{"formula": "trigonal HfTa3C2", "sg": "P-3m1, No. 164", "xc": "r²SCAN", "fraction of the positive contribution to thermal expansion canceled by modes with negative Grüneisen parameters at 300 K (r2SCAN) [%]": 0.00, "mean linear thermal expansion coefficient at 300 K within the full quasi-harmonic approximation (r2SCAN) [×10⁻⁶ K⁻¹]": 4.7}
{"formula": "monoclinic AlWO4", "sg": "C2/m, No. 12", "xc": "r2SCAN+U", "shear modulus G [GPa]": 153, "elastic modulus [GPa]": 385}
{"formula": "(100) tetragonal GdZnSi3 surface", "sg": "I4mm, No. 107", "xc": "r2SCAN+rVV10", "work function Φ [eV]": 4.16}
{"formula": "AgPtSbS3", "sg": "P212121", "xc": "r2SCAN+rVV10", "calculated band-gap energy [eV]": 0.94}
{"formula": "tetragonal Sr4As2O", "sg": "I4/mmm, No. 139", "xc": "r2SCANh", "calculated lowest direct bandgap [eV]": 2.08, "calculated Eg^SOC [eV]": 1.94, "crystal density [g/cm^3]": 4.47, "formation energy ΔEcp relative to the most competing phases [meV atom⁻¹]": -44}
{"formula": "triclinic Na4Mn3Sb2O10", "sg": "P-1, No. 2", "xc": "r2SCAN+U", "B0 [GPa]": 100}
{"formula": "orthorhombic ScPtAl", "sg": "Pnma, No. 62", "xc": "r²SCAN", "√⟨v_F²⟩ [10⁵ m/s]": 4.68, "ħω_p,a [eV]": 4.23, "plasma energy along the b direction [eV]": 4.00, "plasma frequency along the c axis [eV]": 2.83}
{"formula": "rhombohedral PrGaO3", "sg": "R-3c, No. 167", "xc": "r²SCAN", "enthalpy of formation [eV per atom]": -2.90}